Calculated properties

Si2N2O in Cmc21, O on N's site next to a vacancy of N, charge +1, spin 1/2, about C1 symmetry, nucleus: O with 2 Si at 1.70 to 1.71 Å, part of the defect, 4.61 Å from the atom with the most spin | r²SCAN on HSE06 geometries (remark: this charge is never the stable one; in a test radical the isotropic part was over 25% off the all-electron value) | isotropic ¹⁷O hyperfine coupling a -34.4 MHz | axial ¹⁷O hyperfine coupling b (A∥ = a + 2b) -3.71 MHz
OH-terminated amorphous Al2O3 (7.2 OH nm⁻²), reaction Hf(NO3)4 → Hf(NO3)3* + NO3*, lateral cell area: 1.11 nm² | ωB97M-V//r²SCAN+rVV10 (remark: r2SCAN+rVV10 missed its lab check on barriers; a lower path may exist; includes a surface proton's move; one patch of a glass that a learned potential made; other bonds change too; the slab has a lower form) | activation barrier (from the adsorbed state) 1.78 eV
monoclinic HfO2 in P2_1/c, No. 14, vacancy on the O sublattice, RTA solution at 300 K, tetracoordinated oxygen site, charge-neutral, 1×10²⁶ defects/m³ | PBEsol (partly with r²SCAN force constants) + T-matrix and Boltzmann transport (remark: the same calculation in r2SCAN missed its lab check; the host's anharmonic force constants fit less well than usual; a lower structure may have been missed; this charge state may not be the stable one) | phonon frequency (below which 50% of the heat is carried) 2.2 THz | phonon mean free path (below which 50% of the heat is carried) 41 nm
beta-Si3N4 in P6_3/m, No. 176, vacancy–phosphorus complex (Vac_{Si}–P_{Si}), charge -3, Cs symmetry, local vibrational mode: the 3rd highest of 3 found about its light atoms, mostly of atoms other than the defect's P, in a phonon gap | PBEsol at r²SCAN's lattice (remark: its lab check passed, but had no case like this; further local modes may be missing; may lie within the host's longitudinal optical band) | harmonic wavenumber 782 cm-1
amorphous HfO2 on amorphous SiO2, Hf atom (bonded to 6 O at 2.00 to 2.32 Å; 0.0 Å from the defect's centre; 2.0 Å into the amorphous HfO2 from the interface) at a regular Hf atom (as a self-trapping site) (charge -2; 2.0 Å into the amorphous HfO2 from the interface) in a stack | HSE06 ΔSCF (remark: atoms' shifts narrowly missed their lab check; one small model of the interface; includes a wider rearrangement of the stack; the frozen core made Hf's shifts 21% too large in test molecules) | core-level Hf 4f binding-energy shift (relative to the mean line inside the amorphous HfO2 without the defect) -2.06 eV
*CH2C + *O → *CHC + *OH on Ru(10-15) | RPBE//rev-vdW-DF2 | activation barrier from the separately adsorbed reactants 1.47 eV
FeI(CO)2⁻ formation by electron attachment to gas-phase FeI2(CO)2 with loss of a neutral iodine atom | PBE0-D3(BJ)//ωB97X-D3(BJ) (remark: not checked against measurements; a ground state's spin is unsure) | thermochemical threshold energy at 0 K -0.10 eV
amorphous-phase InGaZnO4, Ga atom (bonded to 4 O at 1.82 to 1.88 Å) (the higher in coupling of 2 such), defect-free, melt-quenched sample 1 | LAK on r²SCAN geometries (remark: such values missed their lab check; a learned potential made the glass) | quadrupole coupling C_Q of ⁷¹Ga 14.3 MHz
a free-standing (11-20) film of 6 cation layers cut from α (corundum, R-3c) Ga2O3, indexed on a 5.0 × 5.0 × 13.4 Å cell, with 2 HF taken up on each face per 39 Å² cell | r²SCAN+rVV10 (remark: not checked against measurements; sensitive to the arrangement of H; the k-mesh can miss a band edge) | ionisation energy (mean of both faces) 8.04 eV | electron affinity (mean of both faces) 4.53 eV | calculated band gap (counting any surface states) 3.52 eV
gas-phase reaction HfCl3(NHiPr) → HfHCl3 + HN=CMe2 | PBE0-D3(BJ) (remark: not checked against measurements) | reaction enthalpy at 298 K 219.2 kJ/mol | reaction entropy at 298 K and 1 bar 174 J/(mol K)
(110) surface of molybdenum with a 2×1 superstructure of oxygen in threefold hollows at half-monolayer coverage, O atom (in O4Ru; bonded to Ru) of reacted RuO4 (split into O3Ru (on Mo) and O (on Mo)), θ = 0.89 nm⁻² | PBEsol ΔSCF on r²SCAN+rVV10 geometries (remark: not checked against measurements; other products may be lower) | core-level O 1s binding-energy shift (relative to O bonded to Ru in gaseous RuO4, after adding the adsorbate-free surface's work function) -4.61 eV
gas-phase electron-impact dissociative ionization e + NbI4 → NbI3⁺ + I + 2e | ωB97M-V//ωB97X-D3(BJ) (remark: not checked against measurements; includes a large, rough spin-orbit shift) | thermochemical threshold energy at 0 K 10.25 eV